DFT results

We ran transition-state theory on HSE06-D3(BJ)//r²SCAN+rVV10 on (dimethylamino)dimethyl(octyl)silane adsorbed on amorphous Si$_{3}$N$_{4}$ with 4.3 NH$_{2}$ and 4.3 NH per 100 Å² of surface (2.33 nm² cell, gas at 10 Pa) (remark: not checked against measurements; one patch of a glass that a learned potential made; the slab has a lower form) and found that its log₁₀ of the equilibrium fractional surface coverage of the undissociated molecule at 250 °C, reactions excluded is -5.1.

When tetrakis(ethylmethylamido)hafnium adsorbed on a full inhibitor layer of butanethiol (bound by BuSH → C4H9S* + ½ H2; 5.7 per nm²), less one molecule per cell, on bare Ru(0001) surface (1.57 nm² cell, gas at 10 Pa) is calculated with transition-state theory on r²SCAN+rVV10 (remark: not checked against measurements; with estimated vibrations), the log₁₀ of the equilibrium fractional surface coverage of the undissociated molecule at 250 °C, reactions excluded is -10.4.